Calculated properties

formula  space group  system  theory  result
BaRuO3  P63mc  F substituting for O, 5.56% F  GGA-PBEsol  electronic DOS in a window of about ±0.4 eV centered on the Fermi energy 0.565 states/eV per atom
Na$_{2}$MgSnSe$_{4}$  I$\bar{4}$, no. 82  -  GGA-PBEsol  lowest zone-center optical phonon frequency (negative if imaginary) 49.87 cm^-1